Calculated properties

Compound, Symmetry, Case, Functional, Remark, Isotropic ¹⁷⁷Hf hyperfine coupling a [MHz], Axial ¹⁷⁷Hf hyperfine coupling b (A∥ = a + 2b) [MHz]
HfO2, Pca21, "Al on Hf's site next to Ta on Hf's site, charge +1, spin 1/2, about C1 symmetry, nucleus: Hf with 7 O at 2.02 to 2.46 Å, 2.46 Å from the atom with the most spin", PBEsol on HSE06 geometries, the electron may be partly the host's own; the isotropic part lacks core polarization, -8.23, 0.45